the gas-phase reaction BHI2 → BI + HI
functional: PBE0-D3(BJ)
magnitude of the transition state's imaginary frequency: 108 cm-1
B-H distance in the transition state (breaking bond): 2.98 Å
B-I distance in the transition state (breaking bond): 3.491 Å
I-H distance in the transition state (forming bond): 1.611 Å

gas-phase reaction Sn(NMe2)4 + H2S → Sn(NMe2)3(SH) + HNMe2
functional: PBE0-D3(BJ)
magnitude of the transition state's imaginary frequency: 688 cm-1
S-H distance in the transition state (breaking bond): 1.583 Å
Sn-N distance in the transition state (breaking bond): 2.112 Å
N-H distance in the transition state (forming bond): 1.354 Å
Sn-S distance in the transition state (forming bond): 3.767 Å

the gas-phase reaction HfCl4 + H2S → HfCl3(SH) + HCl
functional: PBE0-D3(BJ)
magnitude of the transition state's imaginary frequency: 167 cm-1
S-H distance in the transition state (breaking bond): 1.830 Å
Hf-Cl distance in the transition state (breaking bond): 2.766 Å
Cl-H distance in the transition state (forming bond): 1.424 Å
Hf-S distance in the transition state (forming bond): 2.546 Å

gas-phase reaction Cu(NEtMe) → CuH + MeN=CHMe
functional: PBE0-D3(BJ)
magnitude of the transition state's imaginary frequency: 987 cm-1
C-H distance in the transition state (breaking bond): 1.488 Å
Cu-N distance in the transition state (breaking bond): 1.963 Å
Cu-H distance in the transition state (forming bond): 1.638 Å

gas-phase reaction HfCl3(NEtMe) → HfCl3(NHMe) + C2H4
functional: PBE0-D3(BJ)
magnitude of the transition state's imaginary frequency: 826 cm-1
C-H distance in the transition state (breaking bond): 1.826 Å
N-C distance in the transition state (breaking bond): 1.608 Å
N-H distance in the transition state (forming bond): 1.113 Å

gas-phase reaction GeCl3(OEt) → GeHCl3 + MeCHO
functional: PBE0-D3(BJ)
magnitude of the transition state's imaginary frequency: 575 cm-1
C-H distance in the transition state (breaking bond): 1.775 Å
Ge-O distance in the transition state (breaking bond): 2.025 Å
Ge-H distance in the transition state (forming bond): 1.642 Å

gas-phase reaction GaMe2(OEt) → GaHMe2 + MeCHO
functional: PBE0-D3(BJ)
magnitude of the transition state's imaginary frequency: 366 cm-1
C-H distance in the transition state (breaking bond): 1.858 Å
Ga-O distance in the transition state (breaking bond): 2.111 Å
Ga-H distance in the transition state (forming bond): 1.655 Å

gas-phase reaction Ru(EtCp)Et(CO)2 + SiH4 → Ru(EtCp)H(CO)2 + SiH3Et
functional: PBE0-D3(BJ)
magnitude of the transition state's imaginary frequency: 550 cm-1
Si-H distance in the transition state (breaking bond): 1.609 Å
Ru-C distance in the transition state (breaking bond): 2.872 Å
Ru-H distance in the transition state (forming bond): 2.270 Å
C-Si distance in the transition state (forming bond): 2.284 Å